Calculated properties

r2SCAN meta-GGA run on PbZrO3 (#55), Si on the Pb site (Si_Pb), 4-fold oxygen-coordinated 4g site, mean bond distance 2.50 Å finished: Bader charge on Si for defect charge state q = +2 = 3.28 e, Bader charge on Si for defect charge state q = 0 = 1.78 e, Bader charge on Si for defect charge state q = -2 = 1.76 e